DFT results

Compound	Symmetry	System	Theory	Remark	Substitution energy [eV]
Pt2Te3	No. 166	palladium atom occupying a platinum lattice site (next to 6 Te), 1 in 16	DFT-PBEsol	-	0.21
HfGeO4	No. 125	scandium atom occupying a hafnium lattice site, 1 in 8	r2SCAN+D3(BJ)-ATM	doubtful: it includes the strain energy of another functional's geometry	2.78
eulytite (Bi4Si3O12)	-	magnesium atom occupying a bismuth lattice site, 1 in 8	MACE-MPA-0 (machine-learned potential)	-	-0.93
In2Al3P2As3	Cm	Si substituting for P (next to 4 Al), 1 in 6	DFT-r2SCAN	doubtful	2.32
Fe3Ru3V2	No. 160	copper atom occupying an iron lattice site (next to 1 Fe, 7 Ru and 6 V), 1 in 12	MACE-MPA-0 (machine-learned potential)	-	0.18
Ag3PSe4	No. 31	nickel atom occupying a phosphorus lattice site, 1 in 4	optPBE-vdW	doubtful: it includes the strain energy of another functional's geometry	0.85
Sn2Pb3MgTe6	No. 2	bismuth atom occupying a tellurium lattice site (next to 3 Pb and 3 Sn), 1 in 18	DFT-r2SCAN	-	1.33
CoLiSO4F	No. 2	manganese atom occupying a cobalt lattice site (site 1 of 2), 1 in 4	AM05	doubtful: it includes the strain energy of another functional's geometry	-1.88
AgPt3La4	No. 25	zinc atom occupying a silver lattice site, 1 in 4	DFT-r2SCAN	-	-0.10
CdSiP2 chalcopyrite	-	bromine atom occupying a phosphorus lattice site, 1 in 16	DFT-HSE06	-	1.86
RhBaSbO6	No. 149	palladium atom occupying a rhodium lattice site, 1 in 6	DFT-HSE06	-	1.93
Sn2Hf2S5Se3	No. 156	indium atom occupying a tin lattice site (next to 3 S and 3 Se), 1 in 6	MACE-MPA-0+D3(BJ) (machine-learned potential)	-	0.32
MnK2GeF6	No. 148	silver atom occupying a germanium lattice site, 1 in 4	r2SCAN+rVV10	doubtful: it includes the strain energy of another functional's geometry	0.62
Fe5GaP	P4/mmm	Mn substituting for Fe (12-fold site), 1 in 20	PET-OMat-S (machine-learned potential)	-	0.02
ZnPd4Sc2Y	No. 166	lutetium atom occupying an yttrium lattice site, 1 in 4	DFT-PBEsol	-	-0.13
Sn3GeSi6	No. 8	phosphorus atom occupying a silicon lattice site (site 3 of 6), 1 in 18	MACE-MPA-0 (machine-learned potential)	-	0.04
SiO2	No. 19	lithium atom occupying a silicon lattice site (site 1 of 2), 1 in 8	DFT-PBEsol	-	10.70
ZnHg2MgS4	No. 160	gold atom occupying a zinc lattice site, 1 in 4	DFT-r2SCAN	-	2.70
cubic perovskite NbBaO3	No. 221	rubidium atom occupying a barium lattice site, 1 in 8	DFT-HSE06	doubtful	1.20
Cu2AsO4	I41/amd	P substituting for As, 1 in 4	PET-OMat-S (machine-learned potential)	doubtful: it relaxed to a cell whose proportions differ from the given one's by over 8%	-3.46
Y8SiSe3S4	No. 166	chlorine atom occupying a selenium lattice site, 1 in 6	DFT-PBEsol	-	0.81
IrFeO4	No. 109	manganese atom occupying an iron lattice site, 1 in 4	DFT-r2SCAN	doubtful: the cells may be in different spin or electronic states, so their differences needn't come from the stated change	-1.71
Ir3Y5	No. 193	tantalum atom occupying an yttrium lattice site (14-fold site), 1 in 20	DFT-r2SCAN	-	0.91
Mo2WS5Te	No. 156	arsenic atom occupying a tellurium lattice site, 1 in 7	DFT-HSE06	doubtful: it includes the strain energy of another functional's geometry	0.30
Ga6Te5Se	-	germanium atom occupying a gallium lattice site (site 2 of 6) in a sheet, 1 in 18	DFT-PBEsol	doubtful	1.15
Al16Ir7Ti6	No. 225	cadmium atom occupying an aluminum lattice site (13-fold site), 1 in 16	DFT (LDA)	doubtful: it includes the strain energy of another functional's geometry	1.69
cubic pyrochlore Nb2Ca2O7	-	tin atom occupying a niobium lattice site, 1 in 8	DFT-PBEsol	-	4.89
VWS3Se	No. 156	antimony atom occupying a sulfur lattice site (site 1 of 6), 1 in 18	r2SCAN+D3(BJ)	-	3.02
Ga5NPAs3	No. 44	sulfur atom occupying a nitrogen lattice site, 1 in 5	vdW-DF-C09	doubtful: it includes the strain energy of another functional's geometry	-2.00
cubic perovskite FeSrO3	-	lanthanum atom occupying a strontium lattice site, 1 in 7	r2SCAN+rVV10	doubtful: it includes the strain energy of another functional's geometry	-2.79
AlGa4Au3Y2	No. 21	zirconium atom occupying an yttrium lattice site, 1 in 6	optB88-vdW	doubtful: it includes the strain energy of another functional's geometry	1.34
Ni3PtSi2	No. 99	aluminum atom occupying a silicon lattice site (next to 5 Ni and 4 Pt), 1 in 8	OFR2	doubtful: it includes the strain energy of another functional's geometry	-0.12